Formula; Space group; Theory; Result
rhombohedral GaAl3InCuO8; #160; r2SCAN meta-GGA; cell volume per atom 10.1 A^3/atom
monoclinic Nb6C2ON3; #8; HSE06 hybrid DFT; density of states within about 0.4 eV of the Fermi energy 0.117 states/eV per atom